| Formula | Symmetry | Method | Remark | Mixing energy relative to NbPSe and NbPS in the Immm structure [meV per atom] |
|---|---|---|---|---|
| Nb4P4SeS3 | C2 | r2SCAN | doubtful: it includes the strain energy of another functional's geometry | 6.230 |